First-principles data

We ran r²SCANh on Bi23AlGe2O40 (space group P1) and found that its net magnetic moment μ is 0.0 μB per atom. We ran r²SCAN+rVV10 on Cd2Sn2As3P (space group C2) and found that its density ρ is 5.47 g cm⁻³, its ΔE vs. competing phases is 2 meV atom⁻¹ and its crystal binding energy relative to isolated atoms is 2.96 eV/atom. When the (10-11) surface plane of OZr2 (space group P312, no. 149) is calculated with r2SCAN meta-GGA, the surface energy per unit area is 1.9 J/m2. When AsScTe (space group P4/nmm, no. 129) is calculated with r²SCAN+D4, the bulk modulus B0 is 75 GPa. We ran r2SCAN meta-GGA on the (110) surface plane of Ca5In2Sb6 (space group Pbam, no. 55) and found that its surface energy per unit area is 0.6 J/m2. When Sr7Cu8MgO16 (space group Cm) is calculated with r²SCAN+U, the average volume per atom is 13 Å3/atom. We ran r2SCAN meta-GGA on Si6TcTi2 (space group C222, no. 21) and found that its theoretical Eg is 0.0 eV. We ran the study of doping limits (r²SCAN, against HSE06's band edges) on As4HgIn4Se (space group R3m, no. 160) and found that its n-type doping limit below the CBM is -0.727 eV and its p-type pinning energy relative to the VBM is 0.71 eV.